First-principles data

## thorium(IV) selenide [Pnma, #62]
r²SCAN results
electronic permittivity: 9.88

## CaSc2S4 [Cmcm]
DD-r2SCANH results
calculated band gap: 1.98 eV

## SrPa₂Pt₃P₃ [P6̄m2, #187]
LDA results
reflectance at 58.4 nm by TDDFT: 6.4 %
reflectance at 30.4 nm by TDDFT: 1.69 %
depth of absorption at 58.4 nm by TDDFT: 11.0 nm
depth of absorption at 30.4 nm by TDDFT: 17.9 nm

## Sc₃Ru₃SiAs₂ [P6̄2m, #189]
phonons alone in PBEsol, at 300 K results
mean free path of electrons at 300 K: 8.1 nm